## Sc5Sb4S (I4/m), spin-orbit: if heavy
the Boltzmann equation for a metal (r2SCAN, scaled by Ziman's formula, with PBEsol's spin-orbit correction) results
phonon-limited resistivity at 77 K from the Ziman formula (r2SCAN, including any spin-orbit correction): 5.99 uOhm cm